{"formula": "Ca2Ge3MgPt4", "sg": "No. 21", "case": "point defect Cu(Pt) (site 2 of 3), 1 in 12", "xc": "PBEsol", "energy of substitution [eV]": 0.86}
{"formula": "LaMg4Y", "sg": "No. 216", "case": "point defect Hf(Y), 1 in 8", "xc": "optB88-vdW", "electronic DOS in a window of about ±0.4 eV centered on the Fermi energy [states/eV per atom]": 1.035}
{"formula": "CdHg2Se2Te", "sg": "No. 36", "case": "(110)-oriented surface, 19.8 Å film", "xc": "r2SCAN", "E_surf [J/m²]": 0.19}
{"formula": "CSi7", "sg": "No. 121", "case": "(100)-oriented surface, 12.9 Å film", "xc": "Tersoff (force field)", "E_surf [J/m²]": 2.23}
{"formula": "As2MgNi4", "sg": "No. 136", "case": "(001)-oriented surface, 3.7 Å film", "xc": "r²SCAN+rVV10", "E_surf [J/m²]": 1.63}
{"formula": "Hf2S5TaTe", "sg": "No. 156", "case": "point defect Ga(Hf) (6-fold site), 1 in 8", "xc": "r²SCAN+D3(BJ)", "electronic DOS in a window of about ±0.4 eV centered on the Fermi energy [states/eV per atom]": 0.334}
{"formula": "Ba2PdCuP2", "sg": "P-6m2", "case": "neutral Ba vacancy, 24-atom cell", "xc": "r2SCAN", "average displacement of first-nearest-neighbor atoms away from the defect site [angstrom]": -0.007, "largest displacement of a host atom [angstrom]": 0.072}
{"formula": "GePtSi2Zr2", "case": "(100)-oriented slab, about 8 Å thick (on the ordered crystal's own axes), with Ta for the outermost Ge", "xc": "HSE12", "vacuum work function [eV]": 4.15}
{"formula": "Al5P4Sb", "sg": "No. 8", "case": "point defect Zn(Al) (site 5 of 5), 1 in 25", "xc": "r2SCAN", "energy of substitution [eV]": 0.66}
{"formula": "Ta2VO6", "sg": "P42/mnm", "xc": "N12", "remark": "not the ground state", "theoretical energy gap between occupied and unoccupied states [eV]": 0.040}
{"formula": "AgGa2Nb", "sg": "No. 123", "case": "point defect Ge(Ga), 1 in 16", "xc": "PBEsol", "energy of substitution [eV]": 0.41}
{"formula": "AlNSc2", "sg": "No. 194", "case": "point defect In(Al), 1 in 8", "xc": "LDA", "remark": "doubtful: it includes the strain energy of another functional's geometry", "energy of substitution [eV]": -0.36}